UAsSe (P4/nmm) was studied in DFT (r2SCAN), where its electronic DOS in a window of about ±0.2 eV centered on the Fermi energy equals 0.697 states/eV per atom, its spin polarization ratio near the Fermi energy equals 81.21 % and its largest single-site spin moment (m_max) equals 2.538 Bohr magnetons. When it is measured, the ordered moment is 1.5 μB (ZrSiS type, for U). Within vdW-DF2, Sr3Zn (P4/mmm) (+1% biaxial strain in the (001) plane) is found to have an electronic DOS in a window of about ±0.2 eV centered on the Fermi energy of 0.986 states/eV per atom, an average vF of 3.178 10⁵ m/s, a strain energy of 0.748 meV atom⁻¹ and an average of the two in-plane principal stresses (tension taken as positive) of 0.240 GPa. Cd4HgO5 (C2/m) was studied in DFT (PBEsol) (remark: doubtful: the average over energy may be far from the value at the Fermi level itself, and can even change the other way), where its electronic DOS in a window of about ±0.2 eV centered on the Fermi energy equals 0.294 states/eV per atom. Within DFT (r2SCAN), V6WCr (P4/mmm) is found to have an electronic DOS in a window of about ±0.2 eV centered on the Fermi energy of 1.391 states/eV per atom.